## In$_7$Li$_3$ [P6$_3$mc, hexagonal]
r2SCAN meta-GGA results
volume: 23.1 A^3/atom

## CoCs$_2$O$_6$U [Immm, orthorhombic]
r2SCAN+U results
volume: 20.7 A^3/atom

## aleksite (Bi$_2$PbS$_2$Te$_2$) [R$\bar{3}$m, rhombohedral]
HSE06+D3 results
volume: 28.4 A^3/atom

## AgSbTe$_4$Zn [I$\bar{4}$, tetragonal]
r2SCAN meta-GGA results
volume: 34.1 A^3/atom